Simulation summary

We ran HSE06 on Sr$_2$UZnO$_6$ (Fm$\bar{3}$m, #225) and found that its theoretical band gap is 3.58 eV. We ran optB88-vdW on Nb$_3$Co$_2$NiSi$_3$ (P3m1, #156) (uniaxial [0001] strain of +1%) and found that its density of states within about 0.2 eV of the Fermi level is 0.406 states/eV per atom. We ran mTASK on Pb3STe2 (Immm) (+1.5% biaxial strain in the (010) plane) (remark: doubtful) and found that its mean electron mass is 0.20 m_e. When NiPd$_2$CuSn$_4$ (C2/m, #12) (+2.4% uniaxial deformation along [001], cell otherwise fixed) is calculated with r2SCAN, the density of states within about 0.2 eV of the Fermi level is 0.462 states/eV per atom, the energy relative to the unstrained cell is 4.659 meV/atom and the uniaxial stress, positive in tension is 3.166 GPa. When Zn$_2$In$_2$S$_2$Se$_3$ (P$\bar{3}$m1, #164) is calculated with r2SCAN+D3(BJ), the bulk modulus is 41 GPa. When LaCoGe (P4/nmm, #129) (AFM, alternating (100) planes) is calculated with vdW-DF-cx, the theoretical band gap is 0.00 eV. When Mg$_7$Sn (P$\bar{6}$m2, #187) is calculated with MACE-MPA-0 (machine-learned potential), the elastic constant C44 is 15.28 GPa, the Poisson's ratio (Hill average) is 0.322, the longitudinal speed of sound in a polycrystal is 4.881 km/s, the transverse speed of sound in a polycrystal is 2.503 km/s and the elastic Debye temperature is 293.7 K. When Pb$_7$Bi$_3$O$_2$ (I4/mmm, #139) is calculated with r2SCAN, the energy of formation is -0.30 eV/atom. When BaCrSe$_3$ (Pm$\bar{3}$m, #221) is calculated with PBEsol (remark: not the ground state), the density is 5.955 g/cm³, the mean distance to the nearest neighbour is 2.662 Å, the lattice constant a is 4.917 Å and the mean distance from the Cr site to its 6 nearest neighbours is 2.458 Å. We ran PET-OMat-S (machine-learned potential) on Mn2NiSn3 (Cmmm) and found that its volume is 18.5 Å³/atom. We ran PBEsol on Pd$_3$Bi$_2$Se$_2$ (C2/m, #12) (uniaxial [001] strain of +1.5%) and found that its volume is 21.4 Å³/atom. We ran PET-MAD-S 1.6 (machine-learned potential) on Ag4In4S6TeSe (P1) (remark: without LO-TO splitting) and found that its top optical phonon is 310 cm-1.